crystal  space group  functional  result
ScTi2N  Cmmm, #65  DFT (PBEsol)  net magnetic moment μ 0.00 Bohr magnetons per atom
ordered HgTe0.8S0.2  I-4, #82  r2SCAN+rVV10  crystal elongation from the Wulff construction 1.091; ECS flatness 1; mean surface energy of the equilibrium morphology 0.27 J/m²; formation energy ΔEf for a 5 nm crystallite -0.088 eV/atom; sphericity (Wulff construction) 0.92